Computed values

Formula	Symmetry	System	Method	Result
SrIrIn4	Pmma, No. 51	-	r2SCAN	DOS within ~0.4 eV of EF 0.284 states/eV per atom
ZnPbTi4N2	P-6m2, No. 187	-	r2SCAN+rVV10	DOS within ~0.4 eV of EF 0.550 states/eV per atom
Co3GaAl3	R-3m, No. 166	-	AM05	DOS within ~0.4 eV of EF 0.553 states/eV per atom; spin polarisation of the electronic states near the Fermi level 4.37 %; maximum site-projected spin moment 0.244 Bohr magnetons
CaCu3S3	R-3, No. 148	neutral Cu antisite on the S site (Cu_S), 28-atom cell	r2SCAN	DOS within ~0.4 eV of EF 0.588 states/eV per atom
Ba2NbMoO6	Fm-3m	-	r2SCAN	DOS within ~0.4 eV of EF 0.154 states/eV per atom; spin polarisation of the electronic states near the Fermi level 45.29 %; maximum site-projected spin moment 1.728 Bohr magnetons
Hf3GaC	Cmcm, No. 63	Mn incorporated on the Hf sublattice (Mn_Hf) (14-fold site), 16.7% Mn	rMS-RPBEl	DOS within ~0.4 eV of EF 0.535 states/eV per atom; spin polarisation of the electronic states near the Fermi level -16.46 %; net spin magnetisation per cell 2.349 Bohr magnetons; maximum site-projected spin moment 2.908 Bohr magnetons
La3ZnO	Imma, No. 74	neutral O vacancy defect (v_O), 30-atom cell	TM	DOS within ~0.4 eV of EF 0.835 states/eV per atom
Hf4Zr3C2N5	I4mm, No. 107	O incorporated on the C sublattice (O_C) (next to 6 Hf), 25% O	WC	DOS within ~0.4 eV of EF 0.295 states/eV per atom
D03 Cu3Al	-	-	BEEF-vdW	DOS within ~0.4 eV of EF 0.270 states/eV per atom
Ag4CuIn	P3m1, No. 156	-	PBEsol	DOS within ~0.4 eV of EF 0.280 states/eV per atom
NiAu4Cu3Sn4	Pmmm, No. 47	-	WC	DOS within ~0.4 eV of EF 0.387 states/eV per atom
RuPtNiAl3	P4mm, No. 99	-	SOGGA	DOS within ~0.4 eV of EF 0.326 states/eV per atom
Y3Rh2NiIn3	P31m, No. 157	Lu incorporated on the Y sublattice (Lu_Y), 1 in 9	r2SCAN+rVV10	DOS within ~0.4 eV of EF 0.604 states/eV per atom
TaMo3Se8	Imm2, No. 44	-	rVV10	DOS within ~0.4 eV of EF 0.348 states/eV per atom
LaY3Ru4Pb4Si4	Cm, No. 8	-	HSEsol	DOS within ~0.4 eV of EF 0.294 states/eV per atom; E_mix (ref. LaRuPbSi and YRuPbSi, both P21/m) 6.480 meV per atom
Ta5V2C7	R-3m, No. 166	W incorporated on the Ta sublattice (W_Ta) (site 3 of 3), 6.67% W	GAM	DOS within ~0.4 eV of EF 0.409 states/eV per atom